* α-cristobalite SiO2(101) with 4.9 single silanols per nm², O atom (in C13H17HfO4; bonded to 2 O) of the adsorbed product of the step O-Hf(MeCp)2(OMe)* + O3 → O-Hf(MeCp)(OMe)(MeCpO3)* (earlier: Hf(MeCp)2Me(OMe) binds at O-H and loses Me as CH4), coverage 0.61 per nm²: r2SCAN ΔSCF on r2SCAN+rVV10 geometries (remark: its lab check passed, but had no case like this; the product may have lower forms) initial-state O 1s chemical shift referenced to the substrate signal 2.93 eV
* hydroxylated α-Al2O3(0001) slab carrying 15.3 bridging OH groups per square nanometer of surface, O atom (bonded to Mo; accepting an H bond from O) of intact adsorbed MoOCl4, coverage 0.73 per nm²: r2SCAN ΔSCF on r2SCAN+rVV10 geometries (remark: not checked against measurements; a bond of the surface opens) initial-state component of the O 1s binding energy shift with respect to O bound to Mo in gaseous MoOCl4 -1.96 eV
* hydroxylated monoclinic HfO2(-111), with 2.3 terminal OH and 2.3 bridging OH per nm², O atom (bonded to Mo) of intact adsorbed MoOCl4, coverage 0.76 per nm²: r2SCAN ΔSCF on r2SCAN+rVV10 geometries (remark: not checked against measurements; partly dissociated, with a bond stretched by over 18%; a bond of the surface opens) initial-state component of the O 1s binding energy shift with respect to O bound to Mo in gaseous MoOCl4 -0.97 eV